Simulation summary

tetragonal ordered Ta₀.₅Nb₀.₅C in #123, Ti replacing Ta, 25% Ti substitution by GGA-PBE → electronic density of states near the Fermi level (within about 0.4 eV) 0.342 states/eV per atom
tetragonal IrPtCu₂Al₈ in #89 by rSCAN → electronic density of states near the Fermi level (within about 0.4 eV) 0.351 states/eV per atom
Ti4GaAlC2 in P-6m2 by AM05 → electronic density of states near the Fermi level (within about 0.4 eV) 0.378 states/eV per atom
rhombohedral Au₅Sb in #155, neutral Sb-on-Au antisite (next to 9 Au and 3 Sb), supercell size: 24 atoms by GGA-PBEsol (remark: doubtful) → electronic density of states near the Fermi level (within about 0.4 eV) 0.322 states/eV per atom
tetragonal Ni₅Zn₂Al₃ in #123, Fe replacing Ni (next to 8 Zn), 20% Fe substitution by GGA-PBE → electronic density of states near the Fermi level (within about 0.4 eV) 0.555 states/eV per atom, near-E_F spin polarization -16.27 %, net μ_spin per cell 2.229 μ_B, maximum atom-resolved spin moment 2.428 μ_B
rhombohedral CoNiAl₃ in #160 by AM05 → electronic density of states near the Fermi level (within about 0.4 eV) 0.856 states/eV per atom, near-E_F spin polarization -34.49 %, maximum atom-resolved spin moment 1.043 μ_B
orthorhombic ordered Si₀.₅Sn₀.₅ in #40, Al replacing Si (3-fold site), 1/16 substitution by GGA-PBEsol → electronic density of states near the Fermi level (within about 0.4 eV) 0.400 states/eV per atom
trigonal ordered Hf₀.₅Ti₀.₅Se₂ in #164, Sb replacing Ti, 1/4 substitution by GGA-PBE → electronic density of states near the Fermi level (within about 0.4 eV) 0.220 states/eV per atom
trigonal MgAg in #156, neutral Mg vacancy (site 2 of 6), supercell size: 48 atoms by GGA-PBE (remark: doubtful) → electronic density of states near the Fermi level (within about 0.4 eV) 0.290 states/eV per atom
ScTe in P63/mmc, neutral Sc interstitial, 32-atom cell by GGA-PBEsol → electronic density of states near the Fermi level (within about 0.4 eV) 0.705 states/eV per atom
trigonal TaWS₂Se₂ in #156, P replacing S (next to 3 Ta), 12.5% P substitution by optB86b-vdW → electronic density of states near the Fermi level (within about 0.4 eV) 0.366 states/eV per atom
hexagonal NbWSe₄ in #187, vanadium replacing W, 1/4 substitution by r²SCAN (remark: doubtful) → electronic density of states near the Fermi level (within about 0.4 eV) 0.503 states/eV per atom
monoclinic AgAl in #10, Au replacing Ag (next to 10 Ag and 2 Al), 1/16 substitution by GGA-PBEsol (remark: doubtful) → electronic density of states near the Fermi level (within about 0.4 eV) 0.291 states/eV per atom
C15 Mg₂Pr, neutral Mg-on-Pr antisite, supercell size: 24 atoms by r²SCAN (remark: doubtful) → electronic density of states near the Fermi level (within about 0.4 eV) 1.362 states/eV per atom, near-E_F spin polarization 47.40 %, net μ_spin per cell 18.58 μ_B
B1 ZrN, neutral C interstitial, supercell size: 54 atoms by GGA-PBE → electronic density of states near the Fermi level (within about 0.4 eV) 0.309 states/eV per atom
orthorhombic Ta₂NbN₃ in #26 by optB88-vdW → electronic density of states near the Fermi level (within about 0.4 eV) 0.123 states/eV per atom